With r2SCAN+rVV10, we obtain for the reaction AsH2C(CH3)3(g) → AsHC(CH3)3* + H* (dissociative adsorption; AsHC(CH3)3 goes to the In atom and H to the P atom) at two top atoms that face each other across a trough (bare In and bare P) on InP(110) (clean surface) (computational cell spanning 1.47 nm^2) a ZPVE correction to ΔE‡ referenced to the adsorbed reactants of -0.10 eV, a zero-point energy of the transition state relative to that of the isolated reactants of -0.09 eV, a ΔE$_{ZPE}$ for reactant adsorption before reaction of 0.01 eV and a ZPE contribution to the product energy relative to the separated reactants of 0.00 eV.
Calculations on Si incorporated on the La sublattice adjacent to interstitial H in hexagonal lanthanum(III) oxide (charge 0, Cs symmetry, local vibrational mode: the 2nd highest of 7) with r²SCAN yield a fraction of the mode's kinetic energy localized on the defect's H atom of 0.84, a fraction of the mode's kinetic energy localized on the defect's Si atom of 0.05, a normalized kinetic energy distribution (KED) weight in the mode for a neighboring O atom 1.65 Å away from the defect's Si of 0.04 and an angle between the c axis and the displacement of the defect H atom of 46 degrees.
Calculations on the dissociation of adsorbed MoBr$_4$ into adsorbed MoBr$_3$ and adsorbed Br on the Si-terminated (110) surface of Mo$_3$Si precovered with 7.4 Br per nm² (periodic surface cell of 1.35 square nanometres) with rev-vdW-DF2 yield a Mo-Br bond length in the transition state (breaking bond) of 3.41 angstrom, a rigid-slab imaginary frequency at the first-order saddle point, given as a positive number of 50 cm⁻¹, a net adsorbate charge at the transition state from Bader analysis of -0.86 e and a zero-point vibrational energy correction to the forward reaction barrier of 0.01 eV.
With PBE0-D3(BJ)/SMD//B3LYP-D4, we obtain for the aqueous cleavage of the Si-N bond of Si(OSiH3)2(NH2)-NHSiH3 (a cluster model of silicon oxynitride) by HO2⁻ (keeping its O-O bond) (3 further explicit waters, etchant at 1 mol/L, associative path) (remark: this method missed its lab check; the change with temperature is unreliable; probably overstates the barrier, as another protonated group would leave first; ωB97M-V's Si-N barriers are far below those from measured etch rates) a log10 of the Eyring rate constant per bond (s⁻¹) at 80 °C and 1 M etchant of 4.8.
With HSE06 ΔSCF on r2SCAN geometries, we obtain for an O atom (neighbours Ga at 1.84 Å (which has 4 O), Ga at 2.01 Å (4 O), Zn at 2.05 Å (5 O), Ga at 2.23 Å (5 O); 2.58 Å from the defect) at an O vacancy (charge +2; the missing O was bonded to 3 Ga; nearest metals Ga at 2.1 Å, Ga at 2.6 Å, Ga at 2.7 Å, Ga at 2.9 Å and Ga at 3.8 Å) in amorphous GaZnO_x (Ga/Zn = 5/1) (remark: not checked against measurements; a learned potential made the glass; includes a lasting rearrangement of the glass; without the cell's charged background, about 0.2 eV higher per unit of positive charge) an O 1s binding energy relative to the average for oxygen in the defect-free film of 0.20 eV.
Calculations on La segregant at the coincidence interface between Cu(111) and β-Si$_3$N$_4$(0001) (interfacial solute density of one atom per 0.50 nm², 9:1 surface cells in coincidence at 0°, Si$_3$N$_4$ side strained by -0.3% and -0.3%) with GGA-PBEsol (remark: not checked against measurements; an idealized interface, with no sites tried inside the Si3N4) yield a ΔE$_{seg}$ for the most stable segregation site, bulk Cu substitutional reference (negative = attractive) of -2.77 eV.
Calculations on a surface Co atom (bonded to 9 Co, and to Cl and W of the adsorbate; 0.1 Å above the adsorbate-free surface's top heavy atom; one of 4 alike) beside reacted WCl6 (split into Cl4W (on Co) and 2 × Cl (on Co)) on bare Co(0001) (coverage 1.19 per nm²) with RPBE ΔSCF on r2SCAN+rVV10 geometries (remark: its lab check passed, but had no case like this; its calibration, in a metal, may not carry over; other products may be lower; about the mean of a spin-split line) yield an E$_B$(Co 2p3/2) (E$_F$ = 0, calibrated to one experimental line) of 778.08 eV.
With HISS, we obtain for Mg incorporated on the In sublattice adjacent to a vacant O site in bixbyite indium sesquioxide (space group Ia$\bar{3}$) (6-fold O-coordinated In site, mean distance 2.19 Å, total magnetic moment 1 μB for q = +2 and 0 μB for q = +1, metastable configuration for q = +1) (remark: such barriers missed their lab check, and real ones can be far lower) a classical barrier to electron trapping by the defect in charge state +2, from configuration-coordinate curves of 0.29 eV.
Calculations on the gas-phase oxidative addition Cu(acac) + CH3CH2I → Cu(C2H5)(acac)I (acac: acetylacetonate) with ωB97X-D3(BJ) yield an entropy change of the reaction at 298 K and 1 bar of -169.1 J/(mol K) and a zero-point energy difference (products minus reactants) of 3.6 kJ mol⁻¹.
Calculations on the reaction Rh(acac)(CO)2(g) + 2 O3(g) → Rh(s) + 3 CO2(g) + 4 CO(g) + 7/2 H2(g) (acac: acetylacetonate) with optB88-vdW//rev-vdW-DF2 (remark: this method missed its lab check, putting depositions too far uphill) yield a ΔE$_{rxn}$ (electronic) of -10.25 eV, a Gibbs free energy of reaction at 200 °C and 1 bar partial pressure of each gas of -15.89 eV, a Gibbs free energy of reaction at 300 °C and 1 bar partial pressure of each gas of -16.89 eV and a Gibbs free energy of reaction at 400 °C and 1 bar partial pressure of each gas of -17.89 eV.
With HISS, we obtain for P substituting for C close to the interface of SiO$_2$ with the polar 4H-SiC surfaces (d = 3.8 Å into 4H-SiC, interface 1: SiO$_2$/Si-face 4H-SiC(0001)) (remark: one site in one model; the same calculation in HSE06 missed its lab check) an E(+1/0) − E$_V$ in terms of the 4H-SiC valence band edge of 3.59 eV.
Calculations on an In atom (neighbours O at 2.01, 2.06, 2.08, 2.16 and 2.58 Å; nearest metal Zn at 2.79 Å) in amorphous In-Ga-Zn oxide (In:Ga:Zn = 2:3:1) (defect-free, quenched sample 8) with r2SCAN ΔSCF (remark: not checked against measurements; a learned potential made the glass) yield an In 3d binding energy relative to the average for indium in the defect-free film of -0.08 eV.
With RPBE//rev-vdW-DF2, we obtain for cyclo[CH(SiCl)CHCHCHCH]/ScSi(010), Sc/Si termination, axes c < a < b (remark: the same calculation in rev-vdW-DF2 missed its lab check; some starts fell apart, so it may be short-lived) an E$_{form}$ using HCl, SiH$_4$, CH$_4$ and H$_2$ gases as references of 5.84 eV.
Calculations on B migration by the interstitial mechanism in V2N (space group P-31m) (in the slowest direction, along [001]) with RPBE + harmonic transition-state theory on rescaled r2SCAN geometries and vibrations (remark: not checked against measurements; the lowest interstitial has a host atom off its site, which may take a high barrier to reach; in the undisturbed crystal it would dissolve less, bind to vacancies more strongly and perhaps move faster; one saddle of the network is mostly a move of host atoms, with an assumed prefactor) yield a log10 of the diffusion coefficient in m²/s at 100 °C of -41.2, a log10 of the diffusion coefficient in m²/s at 400 °C of -25.6, a log10 of the diffusion coefficient in m²/s at 800 °C of -18.4, a diffusion activation energy Q (from the slope of the Arrhenius plot at 400 °C) of 2.59 eV and a log10 D$_0$ (D$_0$ in m²/s, T = 400 °C) of -6.2.
With r2SCAN with half a core hole, we obtain for an O atom (of a hydroxyl; neighbours Zn at 1.94 Å (which has 4 O), Zn at 2.05 Å (4 O), Zn at 2.07 Å (4 O); H at 1.003 Å; 1.0 Å from the defect) at interstitial H (charge +1; as a hydroxyl; nearest metals Zn at 2.4 Å, Zn at 2.4 Å, Zn at 2.6 Å, Zn at 2.8 Å and Zn at 2.8 Å) in amorphous GaZnO_x (Ga/Zn = 1/5) (convolved with a 1 eV broadening function, energies calibrated on the observed peak of ZnO) (remark: such values missed their lab check; a learned potential made the glass; includes a lasting rearrangement of the glass) an O K-edge absorption onset at a cross section of 0.25 Mb of 533.87 eV, a spectral centroid E$_c$ of the oxygen K-edge absorption in the range 528 to 548 eV of 540.25 eV and an O K-edge XAS peak position (only peak) of 540.8 eV.
Calculations on the reaction SiH3(NiPr2) → SiH3* + NiPr2* (dissociative adsorption) on bare m-HfO$_2$($\bar{1}$11) (computational cell spanning 1.31 nm^2) with r2SCAN+rVV10 (remark: not checked against measurements) yield a reactant adsorption energy (negative if bound) of -1.49 eV, a relative energy of the product (non-interacting reactants taken as zero) of -1.43 eV and a reaction energy referenced to the separated reactants, for the most favorable site found of -1.64 eV.
With GGA-PBEsol, we obtain for ScN (space group Fm-3m) (in tension along [100], other stresses relaxed) (remark: the same calculation in r2SCAN missed its lab check; in r2SCAN an instability sets in before the peak) an ideal tensile strength σ$_{ideal}$ at the first Cauchy stress maximum of 24.7 GPa.
Calculations on an O atom (bonded to 3 Zn; to 4 Zn without the defect; 2.43 Å from the defect) at interstitial H (charge -1; as H on metal; nearest metals Zn at 1.6 Å, Zn at 1.7 Å, Ga at 2.5 Å, Zn at 2.9 Å and Zn at 2.9 Å) in amorphous GaZnO_x (Ga/Zn = 1/2) with r²SCAN (remark: such values missed their lab check; a learned potential made the glass; usually not the lowest form at this charge; includes a lasting rearrangement of the glass; the sign means little, as η is near 1) yield a NQCC C_Q for ¹⁷O of -3.01 MHz and an EFG asymmetry parameter η of 0.96.
Calculations on Cl loss from SiH$_3$Cl* to give SiH$_3$* and Cl* on the Si-terminated (112) facet of tetragonal-phase MoSi$_2$ already carrying 6.5 Br adatoms per nm² (periodic surface cell of 1.24 square nanometres) with RPBE//rev-vdW-DF2 (remark: the surface itself rearranges; the layer rearranges into a higher form than its reference, and a lower one may exist; the layer has a lower arrangement that the search missed; the barrier may be too high, as the path starts above the reactants' lowest state) yield a reverse activation energy relative to the separately adsorbed products of 1.80 eV.
Calculations on an In dangling bond (back-bonded to two P and one O) near the Al$_2$O$_3$/In-terminated InP(001) interface (0.4 Å into the InP from interface 2, the lower cation-terminated (001) face of InP against Al2O3, total charge +1, reaction: In-H + H on an anion → bare In + H2) with HISS (remark: one path at one site in one model; the atom ends bonded to another, not bare; not checked against measurements) yield a reverse barrier of 0.38 eV and a ΔE = E$_{final}$ − E$_{initial}$ of 0.47 eV.
With RPBE//r2SCAN+rVV10, we obtain for the etch step *TaF3 + *F → TaF4(g) (the Ta is an adatom, and takes F from the terrace) on Ta(110) with 3.3×10¹⁴ F/cm² on its terrace (in-plane supercell area: 1.23 nm2) (remark: not checked against measurements; a lower path may exist) a transition-state energy relative to the adsorbed products of 0.64 eV.
Calculations on the ligand transfer F* + Zn(acac)2 → acac* + ZnF(acac), which hands acac to the added Al atom (originally bonded to 5 F) on α-AlF$_3$(01$\bar{1}$2) + 1 AlF$_3$ (in-plane supercell area: 1.92 nm2) with rev-vdW-DF2//r2SCAN+rVV10 (remark: r2SCAN+rVV10 missed its lab check on barriers; a higher saddle may lie on the way; a lower path may exist; the barrier may be largely the molecule's release from another site; the products lie above the transition state; the saddle covers only part of the step) yield an activation energy E$_a$, referenced to the adsorbed state of 1.50 eV and an energy of the TS referenced to the separated reactants of -0.35 eV.
Calculations on hydrogen interstitial defect in amorphous In-Sn-Zn oxide of metal composition In:Sn:Zn = 4:1:1 (charge state q = +1, hydroxyl with r(O–In) = 2.16, 2.29, 2.38 Å and r(H···O) = 1.78 Å to the next O) with r²SCAN (remark: a learned potential made the glass; this method's wavenumbers just missed their lab check) yield an ω(O-H), harmonic stretch of 3132 cm⁻¹, an oxygen–hydrogen bond length of 0.995 angstrom and a Bader charge on H of 0.62 e.
Calculations on an O atom (bonded to 1 Ga and 3 Zn; 3.50 Å from the defect) at interstitial H (charge +1; as a hydroxyl; nearest metals Ga at 2.4 Å, Zn at 2.6 Å, Ga at 2.7 Å, Zn at 2.9 Å and Ga at 3.1 Å) in amorphous GaZnO_x (Ga/Zn = 1/1) with HSE06 on r2SCAN geometries (remark: such values missed their lab check; a learned potential made the glass; the sign means little, as η is near 1) yield a NQCC C_Q for ¹⁷O of 2.92 MHz.
With r²SCAN, we obtain for N on O's site near the interface of amorphous HfO2 on amorphous InGaZn4O7 (2.7 Å into the amorphous InGaZn4O7 from interface 1) (remark: one site in one model; one charge is only metastable; the glass itself may hold the carrier; includes a wider rearrangement of the stack; an unsure charge correction; its depth differs with its charge; the same calculation in HSE06 missed its lab check) a Fermi level above the amorphous InGaZn$_4$O$_7$ VBM at which charge states +4 and +3 have equal formation energy of 1.45 eV and a Fermi level above the amorphous InGaZn$_4$O$_7$ VBM at which charge states +3 and +2 have equal formation energy of 1.64 eV.
Calculations on the gas-phase protolysis Ru(acac)3 + HCl → Ru(acac)2Cl + Hacac (Hacac: acetylacetone (enol), acac: acetylacetonate) with ωB97X-D3(BJ) yield a length of the new ruthenium–chlorine bond in the first reaction product of 2.24 angstrom, a Mayer bond order of the new Ru-Cl bond in the first product of 1.05, a Hirshfeld partial charge on the Ru atom of the first product of 0.56 e, a H-O distance (new bond, second product) of 1.01 angstrom and a H-O Mayer BO (bond formed, product 2) of 0.86.
With LC-ωPBE-D3(BJ)/SMD//B3LYP-D4, we obtain for the aqueous cleavage of the Si-N bond of Si(NH2)2(OH)-NHSiH3 (a cluster model of silicon nitride) by HF (6 further explicit waters, etchant at 1 mol/L, associative path) (remark: this method missed its lab check) a ΔG$_{RC}$ relative to isolated reactants (T = 25 °C) of -6.9 kJ mol⁻¹, a ΔG$_{TS1}$ relative to the sum of the isolated reactants (Si–O bond making, T = 25 °C) of 15.8 kJ mol⁻¹, a free-energy difference at 25 °C (first intermediate, an adduct, minus separated reactants) of -1.5 kJ mol⁻¹, a Gibbs free energy of the second transition state (H transfer) relative to the separated reactants at 25 °C of -0.9 kJ mol⁻¹, a free energy of intermediate 2 (an adduct) with respect to the isolated reactants at 25 °C of -9.3 kJ mol⁻¹ and a TS3 free energy referenced to the free reactants (H transfer, 25 °C) of -4.4 kJ mol⁻¹.
With harmonic transition-state theory on RPBE//rev-vdW-DF2, we obtain for Co(CH$_2$CHCH$_2$)(CO)$_3$* ⟶ Co(CO)$_3$* + CH$_2$CHCH$_2$* on Co/Si-terminated CoSi(100) with an Cl areal density of 6.4 atoms per nm² (periodic surface cell of 1.56 square nanometres) (remark: the surface itself rearranges; the layer rearranges into a higher form than its reference, and a lower one may exist; only an estimate, as no saddle converged; may be too fast, as any rise to the separated fragments isn't counted; the reactant is unbound in this method, so this means little) a log₁₀ of the forward rate constant k$_f$ (s⁻¹) at 200 °C of -2.3, a log₁₀ of the forward rate constant k$_f$ (s⁻¹) at 300 °C of 0.5 and a log₁₀ of the forward rate constant k$_f$ (s⁻¹) at 400 °C of 2.6.
Calculations on a silicon vacancy near the interface of ZrO$_2$/SiO$_2$ on the (001) surface of Si (in Si, d = 1.7 Å from interface 1 (top Si(001) face/SiO$_2$), site CN = 4 (Si)) with HISS (remark: one site in one model; shallow levels aren't counted; a nearby site is lower; a lower state of another sort isn't counted; the defect moves or rebonds away from this site; includes a wider rearrangement of the stack) yield a preferred charge state for a Fermi level at the Si valence-band edge of 2 e and a stable charge state at the Si CBM of -1 e.
With LAK with a full core hole on r2SCAN geometries, we obtain for an O atom (neighbours Ga at 1.85 Å (which has 5 O), Ga at 1.88 Å (5 O), Ga at 1.94 Å (4 O); 2.62 Å from the defect) at an O vacancy (charge 0; the missing O was bonded to 3 Ga; nearest metals Ga at 1.5 Å, Ga at 1.6 Å, Ga at 2.1 Å, Ga at 3.3 Å and Ga at 3.4 Å) in amorphous In-Ga oxide (In:Ga = 1:5) (1 eV broadening, energy scale calibrated to ZnO's measured peak) (remark: such values missed their lab check; a learned potential made the glass) a position of the 5th of 5 absorption peaks at the O K edge of 544.9 eV.
Calculations on crystalline Si$_3$Ge (P-4m2) with 1.9×10²⁰ cm⁻³ of Sn impurities at 0.521% Si-site occupancy (ordered alloy host, neutral periodic dopants, site surrounded by 2 Si and 2 Ge, undoped r2SCAN lattice kept, Wyckoff site symmetry mm2, no SOC) with TASK on r2SCAN geometries (remark: not checked against measurements; another form is close in energy, and other methods may prefer it) yield a VBM shift upon doping, with host-core alignment of 0.009 eV, a retained spectral weight at the valence band maximum (VBM) of 99 %, a percentage contribution of tin to the valence band maximum (VBM) of 1.0 %, a CBM shift upon doping, with host-core alignment of 0.000 eV, a band-unfolding weight of the CBM state of 100 % and a tin character of the conduction band edge of 0.4 %.
Calculations on an O atom (neighbours Ga at 1.84 Å (which has 3 O), Zn at 1.86 Å (3 O), Zn at 1.93 Å (4 O); 2.34 Å from the defect) at an O vacancy (charge 0; the missing O was bonded to 2 Ga and 1 Zn; nearest metals Ga at 1.5 Å, Ga at 1.6 Å, Zn at 2.4 Å, Zn at 3.1 Å and Ga at 3.2 Å) in amorphous GaZnO_x (Ga/Zn = 2/1) with LAK on r2SCAN geometries (remark: such values missed their lab check; a learned potential made the glass) yield a NQCC C_Q for ¹⁷O of 4.11 MHz and an EFG asymmetry parameter η of 0.53.